{"formula": "orthorhombic Mg2CdSe2Te", "sg": "Cmc2_1, #36", "xc": "r2SCAN-L", "atomic volume [Å³ per atom]": 29.0}